Simulation summary

According to r2SCAN+rVV10//rev-vdW-DF2, SiCl3N(C(CH3)(NCH3))(CH3) adsorbed on Ru/Si-terminated CsCl-type RuSi(110) (remark: the same calculation in rev-vdW-DF2 missed its lab check; an adsorbed state has a lower form, perhaps behind a barrier; a lower, chelated state may have been missed) has an adsorption energy ΔE<sub>ads</sub> (exothermic negative) of -0.81 eV and a ΔE<sub>f</sub> (references: CH<sub>4</sub>(g), NH<sub>3</sub>(g), SiH<sub>4</sub>(g), HCl(g), H<sub>2</sub>(g)) of 1.12 eV.